Computed values

y-Y$_2$Si$_2$O$_7$ by HSE06+BSE → refractive index at 589 nm with excitons 1.829 [experiment: Y2Si2O7 (phase not stated): refractive index 1.744 (at 589 nm, greatest principal value)]
La$_2$Si$_2$O$_7$ (space group Fd-3m) by HSE06+BSE → refractive index at 589 nm with excitons 2.048 [experiment: La2Si2O7 (phase not stated): refractive index 1.762 (at 589 nm, greatest principal value)]